First-principles data

compound	space group	case	functional	remark	in-plane migration barrier, (001) plane [eV]	upper bound on the migration barrier for three-dimensional diffusion [eV]	solution energy at the highest saddle point, relative to bulk Os [eV]
NTa	P-6m2, no. 187	migration of the Os interstitial	PBEsol on r2SCAN geometries	not checked against measurements	1.67	3.44	14.70